{"formula": "N2 O1 Si2", "case": "Si primary knock-on atom (PKA), sinoite, axes c < b < a, struck atom with 3 N and 1 O bonds, 200-atom supercell at 0 K, kick about 3° off the outward extension of one bond, away from its neighbour, 68° from aiming at a bonded neighbour, 81° from the c axis, straight-line impact parameter 1.6 Å relative to the N atom 0.7 Å ahead, single MD run after a 42.8 eV kick", "xc": "HSE06 on r2SCAN geometries", "remark": "not checked against measurements", "E_stored (relaxed defect configuration) [eV]": 21.08}
{"formula": "O2 Si1", "case": "O primary knock-on atom (PKA), α-quartz structure, PKA coordinated by 2 Si, 180-atom supercell, T = 0 K, recoil direction ~3° from [10-10] and 28° from the direction to a bonded neighbor, impact parameter 0.8 Å to the Si atom 1.4 Å ahead, single trajectory at a PKA energy of 35.7 eV", "xc": "RPBE on r2SCAN geometries", "remark": "not checked against measurements", "E_stored (relaxed defect configuration) [eV]": 5.59}
{"formula": "Hf1 O2", "case": "Hf primary knock-on atom (PKA), monoclinic baddeleyite, a < b < c, β = 99°, 7-fold coordinated by O, 192-atom cell at 0 K, recoil about 3° off [001] and 31° from the nearest bond direction, path passing 1.1 Å from the O atom 1.8 Å ahead, single trajectory at 39.1 eV recoil energy", "xc": "r²SCAN", "remark": "not checked against measurements", "E_stored (relaxed defect configuration) [eV]": 9.94}
{"formula": "Ga1 Sb1", "sg": "F-43m, #216", "case": "Sb primary knock-on atom (PKA), struck atom bonded to 4 Ga, 14.3 eV transferred, single event, 144 atoms per cell, 0 K, initial momentum along [-0.2 -1 -0.57], 29° off the direction to a bonded atom, Ga lying 2.3 Å downrange at a lateral offset of 1.3 Å", "xc": "HSE06 on r2SCAN geometries", "remark": "not checked against measurements", "E_stored (relaxed defect configuration) [eV]": 4.66}
{"formula": "Ga1 P1", "sg": "F-43m, #216", "case": "P primary knock-on atom (PKA), struck atom bonded to 4 Ga, 20.6 eV transferred, single event, 144 atoms per cell, 0 K, initial momentum along [-0.2 -1 -0.57], 29° off the direction to a bonded atom, Ga lying 2.1 Å downrange at a lateral offset of 1.1 Å", "xc": "RPBE on r2SCAN geometries", "remark": "not checked against measurements", "E_stored (relaxed defect configuration) [eV]": 3.89}
{"formula": "BN", "sg": "F-43m", "case": "recoiling N atom, bonded to 4 B, 184-atom cell at 0 K, kicked along [0.75 0.4 1], 54° from pointing at a bonded neighbour, on a line that passes 0.9 Å from the N atom 2.4 Å ahead, one trajectory after a recoil of 32.6 eV", "xc": "HSE06 on r2SCAN geometries", "remark": "not checked against measurements", "E_stored (relaxed defect configuration) [eV]": 14.52}
{"formula": "Sb2 Te3", "case": "Te primary knock-on atom (PKA), tetradymite structure, recoiling atom with 3 Sb bonds, 140-atom supercell, 0 K, at the r2SCAN+rVV10 lattice, PKA moving along [0.09 0.91 -1 0.08], 16° from the nearest bond, trajectory line 0.8 Å from the Sb atom 2.9 Å ahead, single trajectory, PKA energy 17.2 eV", "xc": "r²SCAN", "remark": "not checked against measurements", "E_stored (relaxed defect configuration) [eV]": 1.11}